DFT results

With r2SCAN+rVV10, we obtain for Cu1 Hg2 In1 Te4 [Pmn2_1] a calculated density of 7.00 g cm⁻³, a decomposition energy ΔEd (compound minus competing phases) of 6 meV per atom and a cohesive energy per atom of 2.51 eV per atom.

With r²SCAN, we obtain for HfZrSb [Cmce] (no spin) a calculated density of 9.70 g cm⁻³, a cohesive energy per atom of 5.52 eV per atom and a DOS at the Fermi level of 0.557 per eV per atom.

With r²SCAN, we obtain for N1 Rh1 Ti3 [Cmcm] a calculated density of 6.47 g cm⁻³, a decomposition energy ΔEd (compound minus competing phases) of -6 meV per atom, a cohesive energy per atom of 6.06 eV per atom and a DOS at the Fermi level of 0.40 per eV per atom.

With r2SCAN+rVV10, we obtain for NbRu2Pt [P4/mmm] a calculated density of 13.90 g cm⁻³, a decomposition energy ΔEd (compound minus competing phases) of -15 meV per atom, a cohesive energy per atom of 7.01 eV per atom and a DOS at the Fermi level of 0.69 per eV per atom.

With r²SCAN, we obtain for Hf4C3O [Cmmm] a calculated density of 12.96 g cm⁻³, a decomposition energy ΔEd (compound minus competing phases) of 24 meV per atom and a DOS at the Fermi level of 0.20 per eV per atom.

With r²SCAN, we obtain for Sc2Ge2O7 [Fd-3m] a calculated density of 5.20 g cm⁻³, a decomposition energy ΔEd (compound minus competing phases) of -8 meV per atom and a cohesive energy per atom of 6.02 eV per atom.

Calculations on β′-MoO3 [P21/c] with r2SCAN+U yield a calculated density of 4.47 g cm⁻³ and a decomposition energy ΔEd (compound minus competing phases) of -37 meV per atom. As measured, MoO3 (orthorhombic, Pnma) has a density of 4.71 g/cm³.

With r²SCAN, we obtain for chalcopyrite AgAlTe2 a calculated density of 5.27 g cm⁻³, a decomposition energy ΔEd (compound minus competing phases) of -46 meV per atom and a cohesive energy per atom of 3.19 eV per atom.

With optB86b-vdW, we obtain for As2 S1 Te2 [R-3m] a calculated density of 5.69 g cm⁻³ and a decomposition energy ΔEd (compound minus competing phases) of -7 meV per atom.

With r2SCAN+rVV10, we obtain for Sr1 Te4 Y2 [P2/m] a calculated density of 5.06 g cm⁻³, a decomposition energy ΔEd (compound minus competing phases) of 17 meV per atom and a cohesive energy per atom of 4.72 eV per atom.

Calculations on Cu1 Sb3 Sn2 [Cm] with r2SCAN+rVV10 yield a calculated density of 6.70 g cm⁻³, a decomposition energy ΔEd (compound minus competing phases) of 94 meV per atom, a cohesive energy per atom of 3.16 eV per atom and a DOS at the Fermi level of 0.36 per eV per atom.

With r2SCAN+U, we obtain for Ba8 Ca8 F56 Mo7 Po1 [P1] a calculated density of 4.57 g cm⁻³ and a decomposition energy ΔEd (compound minus competing phases) of 51 meV per atom.

Calculations on Mn2 O6 Sb1 V1 [P1] with r2SCAN+U yield a calculated density of 5.47 g cm⁻³ and a decomposition energy ΔEd (compound minus competing phases) of 17 meV per atom.

With r2SCAN+rVV10, we obtain for Br1 N3 Rb2 [P4/mbm] a calculated density of 3.49 g cm⁻³, a decomposition energy ΔEd (compound minus competing phases) of -7 meV per atom and a cohesive energy per atom of 3.74 eV per atom.

Calculations on Ag1 Cd3 In1 S5 [P1] with r2SCAN+rVV10 yield a calculated density of 4.83 g cm⁻³, a decomposition energy ΔEd (compound minus competing phases) of 8 meV per atom and a cohesive energy per atom of 3.21 eV per atom.

With r²SCAN, we obtain for La2SiO5 [P21/c] a calculated density of 5.46 g cm⁻³, a decomposition energy ΔEd (compound minus competing phases) of -35 meV per atom and a cohesive energy per atom of 6.95 eV per atom.

Calculations on Gd3CuO6 [Cmc21] with r²SCAN yield a calculated density of 7.61 g cm⁻³, a decomposition energy ΔEd (compound minus competing phases) of 75 meV per atom and a cohesive energy per atom of 6.21 eV per atom.

Calculations on Bi3 In1 S6 [R3m] with r²SCAN yield a calculated density of 5.89 g cm⁻³, a decomposition energy ΔEd (compound minus competing phases) of 38 meV per atom and a cohesive energy per atom of 3.17 eV per atom.

Calculations on NdPd2As2 [I4/mmm] with r²SCAN yield a calculated density of 8.83 g cm⁻³, a decomposition energy ΔEd (compound minus competing phases) of 36 meV per atom and a DOS at the Fermi level of 0.28 per eV per atom.

Calculations on Fe9 Hf2 Zr1 [R-3m] with r²SCAN yield a calculated density of 9.37 g cm⁻³, a decomposition energy ΔEd (compound minus competing phases) of 25 meV per atom, a cohesive energy per atom of 5.19 eV per atom and a DOS at the Fermi level of 0.39 per eV per atom.

With r²SCAN, we obtain for Ba1 O4 Sn3 [P-62c] a calculated density of 5.93 g cm⁻³, a decomposition energy ΔEd (compound minus competing phases) of 33 meV per atom and a cohesive energy per atom of 4.75 eV per atom.

Calculations on H1 N2 Zr10 [P1] (without spin polarization) with r²SCAN yield a calculated density of 6.40 g cm⁻³, a cohesive energy per atom of 5.98 eV per atom and a DOS at the Fermi level of 0.562 per eV per atom.

Calculations on Zr4Zn2N [Fd-3m] with r²SCAN yield a calculated density of 7.03 g cm⁻³, a decomposition energy ΔEd (compound minus competing phases) of 28 meV per atom, a cohesive energy per atom of 5.14 eV per atom and a DOS at the Fermi level of 0.73 per eV per atom.

With optB86b-vdW, we obtain for ordered GaPSe3.875S0.125 [P1] a calculated density of 4.15 g cm⁻³ and a decomposition energy ΔEd (compound minus competing phases) of 19 meV per atom.